r2SCAN+rVV10 with HSE06 band edges run on Bi2OS2(001) covered by BiOBr(001) finished: valence band step from Bi2OS2 to BiOBr = -2.38 eV, conduction band step from Bi2OS2 to BiOBr = -0.529 eV
r2SCAN+rVV10 with HSE06 band edges run on Fm-3m LiF(100) on Pnma CaSc2O4(100) finished: valence band step from CaSc2O4 to LiF = -3.74 eV, conduction band step from CaSc2O4 to LiF = 2.91 eV
r2SCAN+rVV10 with HSE06 band edges run on Cu2CdGeSe4(001) covered by LaOCl(001) finished: valence band step from Cu2CdGeSe4 to LaOCl = -2.74 eV, conduction band step from Cu2CdGeSe4 to LaOCl = 2.04 eV
r2SCAN+rVV10 with HSE06 band edges run on P63mc GaN(0001)A on P63/mmc MoSe2(0001) finished: valence band step from MoSe2 to GaN = -0.391 eV, conduction band step from MoSe2 to GaN = 1.41 eV
r2SCAN+rVV10 with HSE06 band edges run on WSe2(0001) covered by MgI2(0001) finished: valence band step from WSe2 to MgI2 = -1.74 eV, conduction band step from WSe2 to MgI2 = 0.984 eV
r2SCAN+rVV10 with HSE06 band edges run on Pm-3m SrTiO3(100) on I41/amd In2S3(001) finished: valence band step from In2S3 to SrTiO3 = -0.990 eV, conduction band step from In2S3 to SrTiO3 = 0.414 eV
r2SCAN+rVV10 with HSE06 band edges run on Fm-3m Na2Te(111) on Cmce P(010) finished: valence band step from P to Na2Te = -0.387 eV, conduction band step from P to Na2Te = 1.94 eV
r2SCAN+rVV10 with HSE06 band edges run on Sm2O2Se(01-11) covered by Na2Se(110) (remark: 4f levels left out) finished: valence band step from Sm2O2Se to Na2Se = -0.414 eV, conduction band step from Sm2O2Se to Na2Se = -0.438 eV